According to r2SCAN+rVV10, the polar Pca2₁ phase of ZrO$_{2}$ with 6.25 cat.% Fe and compensating vacancies on 1.56% of O sites (fully relaxed, one Zr$_{30}$Fe$_{2}$O$_{63}$ special quasirandom structure (SQS), single-domain, x_1 along the long axis and x_3 along P, with P referenced to fluorite) (remark: not checked against measurements) has an e33 piezoelectric coefficient of -1.31 C/m2, an e31 piezoelectric coefficient of -1.40 C/m2, an e32 piezoelectric coefficient of -1.84 C/m2, an e15 piezoelectric coefficient of -0.18 C/m2 and an e24 piezoelectric coefficient of 0.83 C/m2.
At the r2SCAN + Boltzmann transport with a constant mean free path level, SiZr$_{2}$ (I4/mcm) (r²SCAN geometry) (remark: this method missed its lab check; the bands' parts of the mean Hall coefficient nearly cancel, so unequal scattering could change even its sign; so anisotropic that a polycrystal's value can lie far from the mean) shows a 1/(e·abs(mean R$_{H}$)) at 295 K of 2.18 ×10²² cm⁻³ and a Hall mobility per nm of mean free path at 295 K of 1.49 cm²/(V s).
At the HSE06 on r2SCAN+rVV10 geometries level, brookite TiO2 with 4 Y for Ti and 2 O vacancies in 8 formula units (energetically most favorable arrangement found, stress-free cell (P21/c)) (remark: not checked against measurements; the brookite cell is probably only metastable; the brookite cell is partly reconstructed; the brookite cell's phonons weren't tested) shows a theoretical energy band gap of 3.98 eV.
At the rev-vdW-DF2 level, the reaction CN* → C* + N* on Si-terminated Mo5Si3(110) shows a d$_{TS}$(C-N), breaking bond of 1.86 Å, a ν$_{imag}$ of the transition state (magnitude, slab frozen) of 350 cm⁻¹, a Q$_{ads}$^TS (Bader, net) of -2.28 e and a ΔE$_{ZPE}$‡ for the forward reaction of -0.08 eV.